First-principles data

Crystal	Symmetry	Functional	Formation energy [eV/atom]
GaIn2As2Sb	No. 164	PBEsol	-0.02